Pt2Se3Te (P2/m), sheet, 2 layers | r2SCAN+rVV10 | electron work function: 5.02 eV
Ru3Ir (P63/mmc), (10-10) surface, 9.3 Å film | DFT-PBEsol | electron work function: 5.17 eV
Co₂Ni intermetallic (I4₁/amd), (101)-oriented surface, d_slab = 10.3 Å | r2SCAN+rVV10 | electron work function: 4.58 eV
HfRhCuZn intermetallic (F4̄3m), (110)-oriented surface, d_slab = 4.4 Å | DFT-r2SCAN | electron work function: 4.00 eV
Pu2TaRh9 (P-3m1), (0001) surface, 6.8 Å film | DFT-PBEsol | electron work function: 4.10 eV
GdHg intermetallic (Pm3̄m), (110)-oriented surface, d_slab = 15.7 Å | DFT-HSE06 | electron work function: 3.44 eV
ScNiCu (I4mm), (110) surface, 9.0 Å film | DFT-PBEsol | electron work function: 3.78 eV
Y₃Pt intermetallic (Pnma), (100)-oriented surface, d_slab = 3.5 Å | DFT-r2SCAN | electron work function: 2.64 eV
CaYPd₄Al₂ intermetallic (P6̄m2), (112̄0)-oriented surface, d_slab = 10.8 Å | mBEEF | electron work function: 3.87 eV
Ag8As (I4/mmm), (100) surface, 4.3 Å film | DFT-r2SCAN | electron work function: 3.95 eV
Ag₄Cu intermetallic, film, in (0001) orientation,, t_film ≈ 11 Å, surface ∥ parent {111}_cubic, outermost Ag → Pd | DFT-r2SCAN | electron work function: 5.21 eV
AuAl intermetallic (P4/nmm), (101)-oriented surface, d_slab = 8.8 Å | DFT-PBEsol | electron work function: 4.34 eV
calcium yttrium zirconium nitride Ca₃YZr₂N₆ (C2/m), (010)-oriented surface, d_slab = 15.1 Å | DFT-r2SCAN | electron work function: 3.86 eV
Sc₂Au₄ZnGa intermetallic (R3̄m), (112̄0)-oriented surface, d_slab = 9.2 Å | DFT-HSE06 | electron work function: 4.19 eV
lithium tin sulfide LiSnS₂ (R3̄m), (101̄0)-oriented surface, d_slab = 5.4 Å | DFT-PBEsol (remark: doubtful) | electron work function: 4.84 eV
Rh₂AgZn₃ intermetallic (P4/mmm), (110)-oriented surface, d_slab = 8.6 Å | WC | electron work function: 4.56 eV
TiV5 (Cmmm), (100) surface, 8.6 Å film | HSE03 | electron work function: 4.89 eV
Ni₃Ag₃Sn₂ intermetallic (R3̄m), (112̄0)-oriented surface, d_slab = 6.5 Å | DFT-HSE06 | electron work function: 4.51 eV
Sr₅CaZn₆ intermetallic (Cmmm), (100)-oriented surface, d_slab = 8.0 Å | HISS | electron work function: 2.78 eV
SrMg₂PtIn intermetallic (I4mm), (100)-oriented surface, d_slab = 8.7 Å | DFT-PBEsol | electron work function: 3.40 eV
Ti₂PdNi₂ intermetallic (P4/mbm), (100)-oriented surface, d_slab = 10.1 Å | DFT-r2SCAN | electron work function: 3.97 eV
indium tin selenide InSn₃Se₄ (P4/mmm), (110)-oriented surface, d_slab = 5.9 Å | DFT-PBEsol (remark: doubtful) | electron work function: 4.16 eV
Ba4InO, (001) film, about 9 Å thick (on the ordered crystal's own axes) | DFT-PBEsol | electron work function: 2.10 eV
Au₃Sn₄ intermetallic (C2/m), (100)-oriented surface, d_slab = 11.3 Å | WC | electron work function: 4.24 eV
SrNi₂In₂ intermetallic, film, in (001) orientation,, ~10 Å thick, indexed on the ordered crystal's axes, outermost In replaced by Tl | DFT-HSE06 | electron work function: 3.90 eV
magnesium palladium phosphide MgPd₃P (P2₁/m), (010)-oriented surface, d_slab = 7.8 Å | DFT-HSE06 | electron work function: 4.59 eV
hafnium copper arsenide Hf₆CuAs₂ (P6̄2m), (101̄0)-oriented surface, d_slab = 6.3 Å | DFT-HSE06 | electron work function: 4.01 eV
lanthanum yttrium nickel germanide LaYNi₂Ge₄ (Amm2), (110)-oriented surface, d_slab = 4.4 Å | r2SCAN+rVV10 | electron work function: 3.81 eV
niobium chromium silicide Nb₄CrSi₃ (I4/mcm), (101)-oriented surface, d_slab = 10.9 Å | DFT-HSE06 | electron work function: 4.06 eV
InAu₂SnBi intermetallic (C2/m), (001)-oriented surface, d_slab = 8.1 Å | SOGGA (remark: doubtful: this method may have relaxed the cell to another structure than the given one) | electron work function: 4.05 eV
MgYSc (P4/nmm), (100) surface, 6.7 Å film | optB88-vdW | electron work function: 2.54 eV
yttrium antimonide Y₂Sb (I4/mmm), (100)-oriented surface, d_slab = 8.7 Å | HISS+SOC | electron work function: 3.22 eV